Computed values

LiPt<sub>5</sub>Cu<sub>3</sub> (space group P-3m1) / DFT-PBEsol / formation energy -0.23 eV/atom
AuBO<sub>3</sub> (space group P2<sub>1</sub>/m) / r2SCAN+rVV10 / formation energy -1.24 eV/atom
ScTa24As16S16 (space group Pm) / DFT-r2SCAN / formation energy -0.91 eV/atom
CuAl<sub>4</sub>Ge<sub>4</sub>P<sub>7</sub> (space group F-43m) / r2SCAN+rVV10 / formation energy -0.33 eV/atom
LaY<sub>3</sub>N<sub>4</sub> (space group P4/nmm) / DFT-PBEsol / formation energy -1.70 eV/atom
Mn2SnN3 (space group Cmc21) / DFT-r2SCAN / formation energy -0.20 eV/atom
Ac2SiSe (space group I41/amd) / DFT-r2SCAN / formation energy -1.50 eV/atom
NbV<sub>5</sub>C<sub>3</sub> (space group C2/m) / DFT-r2SCAN / formation energy -0.47 eV/atom
orthorhombic CsTa₁₄W₂Si₁₆N₄₀ (space group No. 38) / DFT-r2SCAN / formation energy -1.23 eV/atom
Pb<sub>12</sub>Ti<sub>11</sub>MoO<sub>35</sub>F (space group P4mm) / DFT-r2SCAN / formation energy -2.48 eV/atom
RuC<sub>16</sub>S<sub>7</sub>F<sub>48</sub> (space group Cm) / r2SCAN+rVV10 / formation energy -1.15 eV/atom
AgZn<sub>2</sub>AlSe<sub>3</sub>S (space group Cm) / r2SCAN+rVV10 / formation energy -0.80 eV/atom
CsScSe<sub>2</sub> (space group R-3m) / r2SCAN+rVV10 / formation energy -1.86 eV/atom
ZnBe4PoTe4 (space group R3m) / r2SCAN+rVV10 / formation energy -0.38 eV/atom
Y3AsSe3 (space group I4132) / DFT-r2SCAN / formation energy -2.08 eV/atom
NiPtP<sub>4</sub> (space group P-1) / r2SCAN+D4 / formation energy -0.56 eV/atom
K<sub>3</sub>O (space group P6<sub>3</sub>/mcm) / r2SCAN+D3 / formation energy -0.87 eV/atom
Pa<sub>5</sub>Co<sub>22</sub>Sn<sub>3</sub> (space group P3m1) / DFT-r2SCAN / formation energy -0.08 eV/atom
CaAl<sub>4</sub>SnSi<sub>4</sub>O<sub>16</sub> (space group P-3) / r2SCAN+rVV10 / formation energy -3.07 eV/atom
MgSc2O4 (space group Fd-3m) / DFT-r2SCAN / formation energy -3.56 eV/atom
W7Ni8Pd9 (space group Pmmm) / DFT-r2SCAN / formation energy -0.02 eV/atom
barium holmium tantalate (space group Fm-3m) / DFT-HSE06 / formation energy -3.30 eV/atom
Ba<sub>2</sub>NiPtO<sub>6</sub> (space group P31m), treated as non-magnetic / r2SCAN+U / formation energy -1.84 eV/atom
NaY<sub>2</sub>OF<sub>5</sub> (space group P3m1) / DFT-r2SCAN / formation energy -4.00 eV/atom
La<sub>15</sub>Cu<sub>16</sub>InO<sub>16</sub>S<sub>16</sub> (space group I4mm) / DFT-r2SCAN / formation energy -2.18 eV/atom
BaSc6Ir6Al2Sb2 (space group P-4m2) / DFT-r2SCAN / formation energy -1.09 eV/atom
Tl<sub>3</sub>Sc<sub>5</sub>O<sub>12</sub> (space group P1) / DFT-r2SCAN / formation energy -2.67 eV/atom
barium platinate (space group P6<sub>3</sub>cm) / DFT-r2SCAN / formation energy -1.74 eV/atom
Mn9Fe11Ge12 (space group C2/m) / DFT-r2SCAN / formation energy -0.07 eV/atom
Sc<sub>2</sub>ZnTe (space group Cmcm) / DFT-r2SCAN / formation energy -0.81 eV/atom
MoRe16OsAs42 (space group Cm) / r2SCAN+rVV10 / formation energy -0.11 eV/atom
ordered Hf<sub>0.875</sub>Zr<sub>0.125</sub>O<sub>2</sub> (space group P-1) / DFT-r2SCAN / formation energy -3.79 eV/atom